{"compound": "SnSSe", "system": "sheet", "method": "HSE06@PBE", "remark": "doubtful", "electron affinity [eV]": 4.9}
{"compound": "CoNiO4", "system": "sheet", "method": "rVV10+U", "electron affinity [eV]": 7.1}
{"compound": "ZrSnS4", "system": "sheet", "method": "HSE06", "electron affinity [eV]": 6.0}
{"compound": "BiSb3Se4Te2", "system": "free-standing 2D crystal, -0.8% biaxial strain in its plane", "method": "PBE", "electron affinity [eV]": 4.7}
{"compound": "Br6Mg2Sn", "system": "free-standing 2D crystal", "method": "PW91", "electron affinity [eV]": 3.5}
{"compound": "WMoTe4", "system": "sheet, +2% biaxial strain in its plane", "method": "PBEsol", "electron affinity [eV]": 3.9}
{"compound": "bismuth triselenide (Bi2Se3)", "system": "free-standing 2D crystal", "method": "revPBE+D3", "electron affinity [eV]": 4.8}
{"compound": "Zr3Cl4F2", "system": "sheet, +1.5% uniaxial strain in its plane, at right angles to a shortest lattice vector, other dimensions held", "method": "PW91", "electron affinity [eV]": 2.9}